Computed values

We ran r²SCAN on a Co interstitial in beta-carborundum (in the most stable geometry along its diffusion pathway) (remark: not checked against measurements) and found that its algebraically smallest eigenvalue of P_ij, the elastic dipole tensor, in the 0 charge state (positive if the crystal expands) is 11.4 eV, its P_2 (q = 0), elastic dipole tensor eigenvalue with P_1 ≤ P_2 ≤ P_3 (positive for expansion) is 11.8 eV and its largest principal value of the elastic dipole tensor in charge state 0 (positive for lattice expansion) is 13.4 eV.

We ran r²SCAN on a substitutional As impurity at the Al site in wurtzite aluminium nitride (minimum-energy configuration at every charge state) (remark: not checked against measurements) and found that its lowest eigenvalue of the elastic dipole tensor in charge state +2, with the Fermi level at the VBM (positive for lattice expansion) is -5.5 eV, its elastic dipole tensor, middle principal component, q = +2, E_F at VBM, positive if the defect expands the lattice is -5.5 eV and its maximum principal elastic dipole, charge +2, E_F − E_VBM = 0 (positive for expansion) is 13.6 eV.

We ran r²SCAN on a substitutional W impurity at the In site in indium gallium zinc oxide (P2/m, monoclinic) (cation-ordered structure, lowest-energy configuration for each charge state) (remark: the supercell may bias an open shell's anisotropy; not checked against measurements) and found that its lowest eigenvalue of the elastic dipole tensor in charge state +1, with the Fermi level at the VBM (positive for lattice expansion) is -5.0 eV, its elastic dipole tensor, middle principal component, q = +1, E_F at VBM, positive if the defect expands the lattice is -0.8 eV and its maximum principal elastic dipole, charge +1, E_F − E_VBM = 0 (positive for expansion) is 2.7 eV.